Computed values

compound  symmetry  theory  remark  magnetization M [Bohr magnetons per atom]
DyCl3  Cmcm  r²SCAN+rVV10  4f moments left out  0.00
BeBrCl  C2/m, #12  PBE+D3  -  0.00
CaRhSi  Pnma  DFT-r2SCAN  -  0.00
LaIrIn5  P4/mmm, #123  DFT-r2SCAN  -  0.00
YbCoH3  Pm-3m, #221  DFT-r2SCAN  -  0.00
2H-WSeS  -  optB86b-vdW  -  0.00
La3Lu2Ge3  P6_3/mcm, #193  DFT-r2SCAN  -  0.27
ZrRu2Si2  I4/mmm, #139  DFT-r2SCAN  -  0.00
CaYAlO4  Cmcm, #63  DFT-r2SCAN  -  0.00
Hf2Pd3AgIn2  P-4m2, #115  DFT-r2SCAN  -  0.00
K2Na(BF4)3  C2, #5  r²SCAN+rVV10  -  0.00
Pb3TiO6  Cm  DFT-r2SCAN  -  0.00
CuCdSeI  P-3m1, #164  r²SCAN+D4  -  0.00
SnIBr  P2_1/c, #14  rev-vdW-DF2  -  0.00
SrMg3P  Pm-3m, #221  DFT-r2SCAN  -  0.00
BiScBr6  R-3, #148  r²SCAN+rVV10  -  0.00